HSE run on BaAl2TiO6 (#148), ordered R-3 structure with 67% unlike-atom pairs finished: calculated VBM–CBM gap = 5.10 eV
rVV10 run on SrPbPCl (#25) (remark: without LO-TO splitting) finished: highest-frequency Γ mode without LO–TO splitting = 265 1/cm
vdW-DF-cx run on Al2TaC2 (#44) finished: near-Fermi-level density of states (DOS, window half-width ≈ 0.4 eV) = 0.363 states/eV per atom
DFT-LDA run on C8H12O4 (#2), at p = 4 GPa finished: electron band mass = 3.31 mₑ